DFT results

Crystal & System & Theory & Remark & Result \\
\hline
As vacancy with added H near the Al2O3/In-terminated InAs(001) interface & interface 1 (cation-terminated upper (001) face of InAs under Al2O3), 2.0 Å into InAs & TASK & one site in one model; one charge is only metastable; includes a wider rearrangement of the stack; its depth differs with its charge; the same calculation in HSE06 missed its lab check & transition level above valence band of InAs (+2/+1) 0.81 eV; transition level above valence band of InAs (+1/0) -0.06 eV; transition level above valence band of InAs (0/-1) 1.24 eV \\
In vacancy in the interface region of HfO2 on In-terminated InAs(001) & 6.7 Å into the InAs from interface 2, the lower cation-terminated (001) face of InAs against HfO2, at a site bonded to 4 As & HISS & one site in one model; the defect moves or rebonds away from this site; the same calculation in HSE06 missed its lab check & transition level above valence band of InAs (+3/+1) 0.34 eV \\